Simulation summary

alpha-Ga2O3 (space group R-3c, No. 167), Ir substituting for Ga
functional: r²SCAN
nearest-neighbor Ir-O distance (charge state +3): 1.90 angstrom
displacement of Ir from the lattice site in charge state +3: 0.15 angstrom
nearest-neighbor Ir-O distance (charge state +2): 1.94 angstrom
displacement of Ir from the lattice site in charge state +2: 0.13 angstrom
nearest-neighbor Ir-O distance (charge state +1): 2.00 angstrom
displacement of Ir from the lattice site in charge state +1: 0.12 angstrom